r2SCAN predicts that Al<sub>8</sub>Mn<sub>4</sub>Lu in I4/mmm (remark: With all its spins parallel, the crystal lies 31 meV per spin above this order in r2SCAN, which is far less than in the model. So its spins don't follow the model, and none of these values can be relied on) has a mean spins with what they induce (Mn) of 2.44 μB. r2SCAN predicts that Zn<sub>4</sub>Ag<sub>3</sub>F<sub>12</sub> in Im-3 has a mean spins with what they induce (Ag) of 0.33 μB. r2SCAN gives CuNi6S8 in R-3 a mean spins with what they induce (Ni) of 0.40 μB. r2SCAN+U gives K4Na2Fe(HF2)3F6 in P2 a mean spins with what they induce (Fe) of 5 μB. r2SCAN predicts that V<sub>2</sub>RuBaO<sub>8</sub> in P-3 has a mean spins with what they induce (Ru) of 2 μB. r2SCAN+U predicts that francium chromium vanadium oxide (FrCrV$_{2}$O$_{7}$) in P2/c has a mean spins with what they induce (Cr) of 3 μB. r2SCAN+U gives CoSr<sub>2</sub>RbO<sub>4</sub> in Cmcm a mean spins with what they induce (Co) of 4 μB. r2SCAN+U+rVV10 gives MnRbI<sub>3</sub> in P-1 a mean spins with what they induce (Mn) of 5 μB. r2SCAN+rVV10 gives CrGaTe<sub>3</sub> in Pnma a mean spins with what they induce (Cr) of 3 μB. r2SCAN predicts that Zr6VTe2 in P-62m (remark: With all its spins parallel, the crystal lies 47 meV per spin above this order in r2SCAN, which is far less than in the model. So its spins don't follow the model, and none of these values can be relied on) has a mean spins with what they induce (V) of 1.61 μB. r2SCAN+U predicts that FeMg<sub>3</sub>O<sub>4</sub> in P2<sub>1</sub>/m has a mean spins with what they induce (Fe) of 4 μB. r2SCAN+U+rVV10 gives MnHg<sub>2</sub>Cs<sub>3</sub>Cl<sub>9</sub> in R-3m a mean spins with what they induce (Mn) of 5 μB. r2SCAN gives FeTaB<sub>4</sub> in P6/mmm a mean spins with what they induce (Fe) of 2.87 μB. r2SCAN gives RuCoBiO<sub>6</sub> in P312 a mean spins with what they induce (Ru) of 2.04 μB. r2SCAN predicts that CoFeBaAs<sub>2</sub> in I-4m2 has a mean spins with what they induce (Fe) of 2.95 μB and a mean spins with what they induce (Co) of 1.67 μB. r2SCAN predicts that D019 TiCo3 in P63/mmc has a mean spins with what they induce (Co) of 1.06 μB. r2SCAN+U gives CrLi<sub>2</sub>Cl<sub>4</sub> in C2/c a mean spins with what they induce (Cr) of 4 μB. r2SCAN predicts that ZnRhCoY<sub>2</sub> in Imm2 has a mean spins with what they induce (Co) of 0.79 μB. r2SCAN+U+rVV10 predicts that C<sub>8</sub>H<sub>14</sub>CoO<sub>12</sub> in P-1 has a mean spins with what they induce (Co) of 3 μB. r2SCAN gives MnCa<sub>2</sub>P<sub>2</sub> in Ibam a mean spins with what they induce (Mn) of 4.59 μB. r2SCAN predicts that Al<sub>4</sub>Mn<sub>2</sub>Sc in I4/mmm (remark: With all its spins parallel, the crystal lies 16 meV per spin above this order in r2SCAN, which is far less than in the model. So its spins don't follow the model, and none of these values can be relied on) has a mean spins with what they induce (Mn) of 2.28 μB. r2SCAN+U gives VAlInF<sub>6</sub> in P312 a mean spins with what they induce (V) of 3 μB. r2SCAN+U predicts that FeTlF<sub>3</sub> in Cmmm has a mean spins with what they induce (Fe) of 4 μB. r2SCAN gives Ru<sub>2</sub>CoNb in P4/mmm a mean spins with what they induce (Co) of 1.22 μB. r2SCAN+rVV10 gives Hf<sub>2</sub>MnNa<sub>2</sub>Se<sub>6</sub> in C2/m a mean spins with what they induce (Mn) of 5 μB. r2SCAN+U predicts that KZrVF7 in Pnna has a mean spins with what they induce (V) of 3 μB. r2SCAN gives Sr4Nb3MoO12 in Im-3m a mean spins with what they induce (Mo) of 1 μB. r2SCAN predicts that Al<sub>2</sub>CrZr<sub>6</sub> in P-62m has a mean spins with what they induce (Cr) of 1.98 μB. r2SCAN+U gives WTl<sub>2</sub>F<sub>6</sub> in P2<sub>1</sub>/c a mean spins with what they induce (W) of 2 μB. r2SCAN predicts that Sr2LaPtO6 in Fm-3m has a mean spins with what they induce (Pt) of 0.97 μB. r2SCAN gives RbPdH2F8 in P-1 a mean spins with what they induce (Pd) of 1 μB. r2SCAN+U predicts that Eu<sub>2</sub>CN<sub>2</sub>Br<sub>2</sub> in C2/m has a mean spins with what they induce (Eu) of 6.99 μB.